Simulation summary

Cu2ZnSiSe4 [Pmn21]
functional: r2SCAN+rVV10
mean atomic volume: 20.8 Å³ per atom